DFT results

## Mo2RhB2 (010) (space group Pnnm, no. 58)
r2SCAN results
WF: 5.06 eV

## Sc3Se2S2 (space group C2/m)
r²SCAN+rVV10 results
total magnetic moment per atom: 0.00 μB/atom

## cubic SrSnO3 (space group Pm-3m)
DD-r²SCANH with spin-orbit coupling results
difference between the lowest direct and fundamental band gaps (E_dir − E_g) in DD-r2SCANH: 0.80 eV

## SrLaCuS3 (space group Cmcm, no. 63)
r2SCAN results
ionisation energy of a hydrogen-like donor: 78.7 meV
hydrogenic donor radius: 6.8 Å
effective static dielectric constant seen by a point charge: 13.8

## Fe3Pd8 (space group C2/m, no. 12)
r2SCAN results
volume: 14.3 A^3/atom

## Cu8Mg16In7MoSe32 (space group P1, no. 1)
r²SCAN+rVV10 results
bulk elastic modulus: 53 GPa

## Rb3As (10-10) (space group P63/mmc, no. 194)
r2SCAN results
N adsorption energy (r2SCAN): 1.27 eV

## ZnGa2SiP4 (space group I-42m, no. 121)
HSE06 results
calculated smallest direct band-gap energy E_g,dir: 2.16 eV